First-principles data

Crystal & Space group & Method & Result \\
\hline
Rh$_{8}$La$_{4}$P$_{9}$ & Cmcm, no. 63 & r²SCAN & reflectance (450 nm) 44 %; reflectance (550 nm) 46 %; reflectance (633 nm) 47 %; reflectance (650 nm) 47 % \\
CaPd2Pt & R-3m & r²SCAN & plasma frequency 3.20 eV; rms Fermi velocity 3.25 ×10⁵ m/s; resistivity times mean free path 17.5 ×10⁻¹⁶ Ω m²; lowest plasma frequency 2.87 eV; highest plasma frequency 3.35 eV; resistivity times mean free path along best axis 15.8 ×10⁻¹⁶ Ω m² \\
WTl$_{2}$RbF$_{6}$ & C2/m, no. 12 & r2SCAN+U & electrons per atom (filled shells, W 5d) 3.8; band centre from the valence band top (filled shells, W 5d) -2.51 eV; electrons per atom (filled shells, F 2p) 5.6; band centre from the valence band top (filled shells, F 2p) -5.03 eV \\
Dy$_2$FeC$_4$ & No. 72 & r²SCAN & mean Bader charge (Dy) 1.82 e; mean Bader charge (Fe) 0.62 e; mean Bader charge (C) -1.06 e \\